Q: What does r²SCAN give for SrCaYBiO6 [#2] (at 300 K)?
A: The percentage ratio of third-order to harmonic forces under classical thermal sampling is 16, the 4ph percentage of the scattering rate of heat-carrying modes is 22 and the wave-like tunneling share of κ_L in percent is 24.

Task: estimate the r²SCAN result for BaMg3(P2O7)2 [P21/c] (at 300 K).
Answer: κ_ph 2.9 W/mK, k_L (no isotope scattering) 3.0 W/mK, lattice thermal conductivity including grain-boundary scattering (100 nm grains) 2.2 W/mK, phononic thermal diffusivity 1.3 mm²/s, heat capacity at constant volume (C_v) 2.25 MJ/(m³ K) and heat-capacity-weighted anharmonic phonon linewidth as a percentage of frequency 1.7